{"compound": "LaPt2GaAl", "space_group": "P4/nmm", "method": "r2SCAN", "N_5d(E_F) of La in states/(eV·La atom)": 1.07, "N_4f(E_F) of La in states/(eV·La atom)": 0.13, "N_5d(E_F) of Pt in states/(eV·Pt atom)": 0.55, "N_4s(E_F) of Ga in states/(eV·Ga atom)": 0.072, "N_4p(E_F) of Ga in states/(eV·Ga atom)": 0.58, "N_3p(E_F) of Al in states/(eV·Al atom)": 0.89}
{"compound": "Sc6Pt5In", "space_group": "Cmmm", "method": "r2SCAN", "DOS(E_F) (with SOC) [per eV per atom]": 0.52}
{"compound": "YSCl", "space_group": "Pmmn", "method": "r²SCAN+rVV10 shifted to the HSE06 gap", "refractive index for 589 nm light polarised parallel to the a-axis": 2.14, "refractive index along the b axis at 589 nm": 2.26, "refractive index along the c axis at 589 nm": 2.05}
{"compound": "PbGe2I6", "space_group": "R-3m", "method": "r²SCAN+SOC", "valence-band spin splitting Δ_v [meV]": 0.00, "valence-band spin-splitting constant [eV Å]": 0.00, "spin-splitting energy ΔE (CB) [meV]": 0.00, "spin-splitting parameter α of the conduction band [eV Å]": 0.00}